Calculated properties

Compound	Space group	System	Functional	Remark	Result
In2TiBr2I4	C2/m	-	DFT-PBEsol	-	hole mass (harmonic mean over directions) 0.483 m_e
Cu2C3S3	P-1	pressure: 9 GPa	DFT-PBEsol	-	volume 12 Å³/atom
In4Al2P5As	P3m1	-0.8% biaxial strain in the (0001) plane	HSEsol	-	calculated band gap 1.5 eV
CoPtNi2Si4	Amm2	Amm2 ordering, 50% unlike pairs	HISS	-	calculated band gap 0.0 eV
NbMoMgC	P-3m1	-	PET-OMAD-S (machine-learned potential)	-	volume 15 Å³/atom
CFC-13	Cmc2_1	-	MACE-MPA-0+D3(BJ) (machine-learned potential)	doubtful: it relaxed to a cell whose proportions differ from the given one's by over 8%	volume 17 Å³/atom
Fe6Cu3PdRu2	P4/mmm	on the lattice of Fe6Cu3PdNi2	DFT-PBEsol	-	net moment 1.0 μB/atom
SbGa3Se6	P2_1/m	-	r2SCAN+D3(BJ)	-	mean electron mass 0.39 m_e
Sr2TeSeV4O16	C2/m	+1.5% uniaxial strain parallel to [100]	DFT-r2SCAN	-	mean electron mass 1.12 m_e
TiAuAg	I4mm	-	DFT (LDA)	-	energy of formation -0.3 eV/atom
Pt3Ag7	C2/m	(001) plane strained biaxially by +1.5%, remaining dimensions unchanged	EAM (force field)	-	energy relative to the unstrained cell 6.856 meV/atom; mean in-plane stress, positive in tension 4.355 GPa
ordered Sr0.5Ca0.5CrO4	I-4m2	-	DFT-HSE06	-	energy of formation -2.2 eV/atom
Ba3Ti2O7	Imm2	-	DFT (LDA)	doubtful	hole mass (harmonic mean over directions) 5.662 m_e
InSbS3Se	P1	-	DFT-HSE06	-	density 3.731 g/cm³; mean distance to the nearest neighbour 2.390 Å; lattice constant a 6.015 Å; lattice constant b 6.125 Å; lattice constant c 6.516 Å; mean distance from the Sb site to its 4 nearest neighbours 2.379 Å
MgCuZn2O4	I-42m	pressure: 4 GPa	DFT-PBEsol	-	volume 11 Å³/atom
ordered In0.25Al0.75As0.25Sb0.75	Pmm2	-	SOGGA11	-	volume 29 Å³/atom